Computed values

PBEsol + non-self-consistent spin-orbit coupling on rescaled r2SCAN geometries gives a freestanding 1.17 nm (110) film of tantalum metal (Ta) in Im$\bar{3}$m (5-atomic-layer slab, ordered N adsorption on the top side at a coverage of 6.5 × 10¹⁴ atoms/cm², conduction along [1$\bar{1}$$\bar{1}$] at 300 K) (remark: not checked against measurements) a ballistic conductance per width of 15.2 G₀/nm, a ballistic conductance per cross-sectional area of 1.02 ×10¹⁵ S/m², a ratio to the bulk's ballistic conductance per area of 0.560, a ratio to the bulk's conductivity (at the same constant relaxation time) of 0.321 and a ratio to the clean film's ballistic conductance (along the same crystal direction) of 0.765. PBEsol + non-self-consistent spin-orbit coupling on rescaled r2SCAN geometries gives a freestanding 1.73 nm (100) film of molybdenum (Mo) in Im$\bar{3}$m (conduction along [011] at 300 K, 11 atomic planes thick) (remark: not checked against measurements) a ballistic conductance per width (Fermi level shifted by -0.2 eV) of 16.5 G₀/nm, a ballistic conductance per width (Fermi level shifted by -0.1 eV) of 17.1 G₀/nm, a ballistic conductance per width (Fermi level shifted by +0.1 eV) of 19.7 G₀/nm and a ballistic conductance per width (Fermi level shifted by +0.2 eV) of 21.0 G₀/nm.